Task: estimate the r²SCAN result for the (100) CsCl-type GdCd surface (Gd-terminated, with Cd beneath).
Answer: workfunction 3.29 eV

Task: estimate the r²SCAN result for dilute Zr incorporated on the Hf sublattice (Zr(Hf)) in HfB12 in Fm-3m, cubic.
Answer: ΔH_sol at saturation -0.45 eV and volume change ΔV 0.8 Å³ per solute atom

Q: What does r²SCAN give for the (011) surface of SrIrIn6 in Pmma (ending in Sr (out of SrIn2) over In, In, 2 In (out of SrIn2) and Ir)?
A: The workfunction is 3.19 eV.

Q: What does r2SCAN with HSE06 band edges give for Bi3Ga5O12 in Ia-3d, cubic?
A: The p-type pinning energy E_pin(p) − E_VBM is 0.83 eV and the E_C − E_F at the n-type dopability limit is 1.80 eV.

Q: What does r²SCAN give for a neutral O vacancy in Ga3AlO6 in R-3 (site 18f at 0.0 0.3 0.38, O-rich)?
A: The energy of formation is 5.36 eV.

Task: estimate the r2SCAN+rVV10 with HSE06 band edges result for a native O interstitial (O(i)) in In2MoO4(TeO3)2 in P2_1/c, monoclinic (in the growth regime where the defect forms most readily).
Answer: E_form at the VBM (q = +2) 0.41 eV, E_form at the VBM (q = +1) 2.08 eV, E_form at the VBM (q = 0) 2.94 eV, E_form at the VBM (q = -1) 5.36 eV and E_form at the VBM (q = -2) 7.29 eV

Task: estimate the r2SCAN with HSE06 band edges result for Li vacancy in Li2O2 in C2/m (remark: further charges may be stable).
Answer: number of singly occupied orbitals in the 0 charge state 1 and number of singly occupied orbitals in the -1 charge state 0.00

Task: estimate the r2SCAN with HSE06 band edges result for a native O interstitial (O(i)) in CaY2O4 in Cmcm, orthorhombic.
Answer: zero-phonon line energy E_ZPL for capture of a hole by the defect with charge -2 2.56 eV, Franck-Condon shift d_FC for capture of a hole by a center of charge -2 1.31 eV, average phonon energy ⟨ħω⟩ for hole trapping at a defect of charge -2 38 meV, lower limit on the Huang–Rhys factor for hole capture by a center of charge -2 34.8, ΔE_b (classical, nonradiative hole capture, q = -2) 0.30 eV and luminescence peak if a centre of charge -2 captures a hole radiatively 1.25 eV

Q: What does r2SCAN+rVV10 give for the (100) PrSbTe surface in P4/nmm, tetragonal (PrSbTe-terminated, with PrSbTe beneath)?
A: The Δz of surface Pr (positive away from the slab center) is -0.28 Å, the Δz of surface Sb (positive away from the slab center) is 0.02 Å and the Δz of surface Te (positive away from the slab center) is 0.25 Å.

Q: What does r²SCAN give for the (100) BaLaCuS3 surface in Pnma, orthorhombic (Ba-terminated, with S, LaS, Cu and S beneath)?
A: The surface energy is 0.78 J/m^2.

Task: estimate the r²SCAN result for the (100) Ag2NiRhO4 surface in P2/m, monoclinic (O-terminated, with AgRh beneath).
Answer: workfunction 4.73 eV

Q: What does r²SCAN give for the (010) surface of MgNi4O5(O2)2 in P2/c (ending in 2 O over 2 O and Mg)?
A: The site-projected magnetic moment of the outermost O atoms is 0.35 μB and the site-projected magnetic moment of the outermost Ni atoms is 1.56 μB.